Q: What does HSE06 on r2SCAN geometries give for a Zn atom (bonded to 4 O; 3.48 Å from the defect) at an O vacancy holding two H (charge +2; as one H on metal and a hydroxyl; the missing O was bonded to 2 Ga and 1 Zn; nearest metals Ga at 2.0 Å, Zn at 2.1 Å, Ga at 2.5 Å, Ga at 3.1 Å and In at 3.4 Å) in amorphous InGaZnO₄ (a-InGaZnO₄) (remark: such values missed their lab check; a learned potential made the glass)?
A: The C_Q (e²qQ/h) of ⁶⁷Zn is 15.2 MHz.